DFT results

Calculations on interstitial H in a stack of monoclinic HfO2(010) between TiN(001) electrodes (10.4 Å from the electrode's outer plane at interface 2, in the monoclinic HfO2, 9.4×10¹³ per cm²) with r²SCAN (remark: one site in one model; only one void was searched; not checked against measurements) yield an E_form (EF = electrode Fermi level, μ referenced to molecular H2) of 0.84 eV.